Calculated properties

When the band of the symmetric Si-C stretch of CH3 bonded to Si (mixed with the symmetric Si-O stretch of O bonded to two Si; one mode per cell) at the reacting site before the step O-SiMe3* + [AlMe2(OiPr)]2 → O-Al2Me3(OiPr)2* + SiMe4 (earlier: SiMe3(NMe2) binds at O-H and loses NMe2 as HNMe2) on hydroxylated α-cristobalite SiO2(101) (single silanols, 4.9 OH/nm²) (in-plane cell area of 1.6 nm²) is calculated with r²SCAN+rVV10 (remark: not checked against measurements; less sure, as it couples to atoms that were held), the IR intensity per cell with the field normal to the surface is 5.7 km/mol.